r²SCAN+U gives PbCuF6 in P-1 a formation energy of -2.02 eV/atom.
r2SCAN predicts that the (100) surface of Ta6Co16Ge7 in Fm-3m has a work function of 4.81 eV.
r²SCAN+DMFT at 600 K with a fixed double counting gives B₂Mn₆Si in Immm a magnetic ions' share of the states at the poorer edge of the gap by DMFT, taken as 0 if there is no gap or a wide band sets it of 0.00 %.
r2SCAN gives Heusler Pd₂ScSn a density of 8.93 g/cm³, an energy above competing phases of -36 meV/atom, a cohesive energy of 4.74 eV/atom and a states at Fermi level of 0.42 per eV per atom.
HSE06 predicts that SrY2Te4 in P2/m has a calculated band gap of 1.39 eV.
r²SCAN+U gives the (310) surface of spinel ZnFe2O4 in Fd-3m a surface energy of 1.44 J/m2.
r2SCAN predicts that As₂MnSc₆ in P-62m has a volume of 20.5 Å³/atom.
r²SCAN+rVV10 predicts that GeRbS₃Tl₂ in C2/m has a density of 5.48 g/cm³, an energy above competing phases of 16 meV/atom and a cohesive energy of 3.40 eV/atom.
r²SCAN+rVV10 predicts that AgGaMg₂Te₄ in I-42m has a formation energy of -0.65 eV/atom.
r2SCAN predicts that CGaTi₃ in Pm-3m has a shear modulus of 105 GPa and a Young's modulus of 260 GPa.
r2SCAN gives perovskite GaGdO₃ a formation energy of -2.94 eV/atom.
r²SCAN+U gives Cu₃O₆V in Cmc2₁ a density of 4.47 g/cm³ and an energy above competing phases of 87 meV/atom.
r²SCAN+rVV10 predicts that RbInTe2 in R-3m has a shear modulus of 15 GPa and a Young's modulus of 39 GPa.
r2SCAN predicts that Ni₄Sb₄Zr₃ in I-42m has a calculated least direct gap of 1.15 eV and a calculated band gap with spin-orbit coupling of 0.77 eV.
AFQMC on cohesion (against r²SCAN+rVV10) predicts that AsGa has a correction by AFQMC to the cohesive energy of -0.10 eV per atom.
AFQMC on cohesion (with the RPA's size correction) predicts that BBrMg₂N₂ in R-3m has a cohesive energy by AFQMC of 4.612 eV per atom and a share of the cohesive energy that comes from correlation of 33 %.